At the LDA level, Li8GeO6 (space group P63cm, #185) shows a conduction-band effective mass of 0.64 m_e.
At the r2SCAN level, Y2ScAlN4 (space group R3m) shows a conduction-band effective mass of 0.28 m_e.